tetragonal ordered Sc0.5Al0.5N (space group No. 123), (110) slab, 6.4 Å film; PBE; ionization energy: 3.64 eV
monoclinic Ag1 K1 S4 Sb2 (space group No. 5), (100) slab, 13.6 Å film; r²SCAN; ionization energy: 5.04 eV
Ga1 In5 Te6, free-standing 2D crystal; HSE06@PBE; ionization energy: 5.71 eV
zinc-blende ZnO, (110) slab, 6.5 Å film; HSE06@PBE; ionization energy: 7.53 eV; vs experimental value: ZnO (P63mc): ionisation energy 7.92 eV
trigonal ordered Mg0.5Zn0.5O (space group No. 156), (11-20) slab, 4.9 Å film; HSE06@PBE; ionization energy: 7.15 eV
rhombohedral Ga1 In1 O4 Zn1 (space group No. 160), (11-20) slab, 5.0 Å film; PBE; ionization energy: 5.86 eV
rhombohedral ordered Cd0.5Hg0.5S0.5Se0.5 (space group No. 160), (11-20) slab, 6.4 Å film; PBEsol; ionization energy: 5.58 eV
tetragonal Al2 N1 P1 (space group No. 115), (100) slab, 16.0 Å film; PBEsol; ionization energy: 4.82 eV